Computed values

Task: estimate the DFT-r2SCAN result for RhZr7O16 (#1) (remark: the magnetic order is undecided).
Answer: maximum local magnetic moment 0.52 μB, J_s 0.04 T and ferromagnetic stabilization energy relative to the lowest competing magnetic order 0.0 meV per magnetic atom

Task: estimate the DFT-r2SCAN result for Mn3Fe2Si3 (#193).
Answer: maximum local magnetic moment 3.21 μB, J_s 1.55 T, magnitude of the spin polarization at the Fermi level 22 % and ferromagnetic stabilization energy relative to the lowest competing magnetic order 18 meV per magnetic atom

Task: estimate the DFT-r2SCAN result for L12 VAl3.
Answer: maximum local magnetic moment 1.86 μB, J_s 0.00 T, magnitude of the spin polarization at the Fermi level 0.00 % and ferromagnetic stabilization energy relative to the lowest competing magnetic order -4 meV per magnetic atom

Task: estimate the r2SCANh result for Bi3Ge6MoO18 (P3) (remark: the magnetic order is undecided).
Answer: maximum local magnetic moment 1.58 μB, J_s 0.09 T and ferromagnetic stabilization energy relative to the lowest competing magnetic order 0.0 meV per magnetic atom